{"formula": "orthorhombic MnPt₂Cu₅", "sg": "Pbam", "case": "neutral Pt-site vacancy, 32-atom cell, from the pure elements", "xc": "HSE06", "remark": "doubtful: it includes the strain energy of another functional's geometry", "ΔE_f [eV]": 2.2}
{"formula": "tetragonal Lu₂Si₂O₇", "sg": "P4₁2₁2", "case": "neutral O-site vacancy (site 3 of 4), 44-atom cell, from the pure elements", "xc": "rev-vdW-DF2", "remark": "doubtful: it includes the strain energy of another functional's geometry", "ΔE_f [eV]": 5.8}
{"formula": "SnSi4C3Ge2", "sg": "P3m1", "case": "neutral Si-on-C antisite (next to 3 Si and 1 Sn), 30-atom cell, from the pure elements", "xc": "r2SCAN", "ΔE_f [eV]": -1.0}
{"formula": "trigonal ZrTi₂SnS₈", "sg": "P3m1", "case": "neutral Ti-site vacancy (site 2 of 2), 36-atom cell, from the pure elements", "xc": "MACE-MPA-0 (machine-learned potential)", "remark": "doubtful: it includes the strain energy of another functional's geometry", "ΔE_f [eV]": 4.7}